First-principles data

Pd4Cu5 (space group I4/mmm) was studied in DFT-r2SCAN, where its ρλ product along the least favorable axis equals 9.93 ×10⁻¹⁶ Ω m².
Within DFT-r2SCAN, Nb2Ru3Sn (space group Cmmm) is found to have a bare plasma frequency ωpl of 4.02 eV, a root-mean-square Fermi velocity of 3.36 ×10⁵ m/s, a ρ·λ of 10.8 ×10⁻¹⁶ Ω m², a minimum unscreened plasma frequency of 2.42 eV, a largest principal value of ωp of 5.22 eV and a product of resistivity and electron mean free path along the most favourable axis of 6.26 ×10⁻¹⁶ Ω m².
Within DFT-HSE06, C14H18N2O5Zn (space group C2/c) is found to have a theoretical Eg^dir of 3.49 eV and a theoretical energy gap including spin-orbit interaction of 3.49 eV.
Within DFT-r2SCAN, Zn2Sn (space group Cmcm) is found to have a mean Bader charge on zinc atoms of -0.02 e and a mean Bader charge on tin atoms of 0.03 e.